DFT results

argutite (GeO2), Si-on-Ge substitution complexed with a vacancy on the Ge sublattice, charge -3, spin 1/2, about C1 symmetry, nucleus: Ge with 6 O at 1.85 to 1.96 Å, 3.66 Å from the atom with the most spin | DD-PBE0 on HSE06 geometries (remark: the isotropic part lacks core polarization) | a_iso(⁷³Ge) 1.31 MHz | ⁷³Ge axial hyperfine parameter b (defined by A∥ = a + 2b) -0.04 MHz
Ge, As-vacancy complex, at the measured lattice, charge -2, spin 1/2, about Cs symmetry, nucleus: Ge with 4 Ge at 2.46 to 2.53 Å, 2.53 Å from the atom with the most spin, mean of 2 alike | PBEsol on HSE06 geometries (remark: probably depends on the cell's size; sensitive to the k-mesh; the isotropic part lacks core polarization) | a_iso(⁷³Ge) -19.6 MHz | ⁷³Ge axial hyperfine parameter b (defined by A∥ = a + 2b) -2.60 MHz
AlN, Ge-on-Al substitution complexed with a Zn-on-Al substitution, charge +1, spin 1/2, about C1 symmetry, nucleus: Ge with 4 N at 1.83 to 1.88 Å, part of the defect, 3.76 Å from the atom with the most spin | DD-PBE0 on HSE06 geometries (remark: the isotropic part lacks core polarization) | a_iso(⁷³Ge) 0.80 MHz | ⁷³Ge axial hyperfine parameter b (defined by A∥ = a + 2b) -0.06 MHz
zinc-blende Si0.5Ge0.5, Co-on-Si substitution, an ordered alloy, charge 0, spin 1/2, about C3v symmetry, nucleus: Ge with 4 Si at 2.39 to 2.40 Å, 6.05 Å from the atom with the most spin, mean of 3 alike | HSE06 hybrid DFT (remark: may be spin-contaminated; the isotropic part lacks core polarization) | a_iso(⁷³Ge) -5.22 MHz | ⁷³Ge axial hyperfine parameter b (defined by A∥ = a + 2b) -0.65 MHz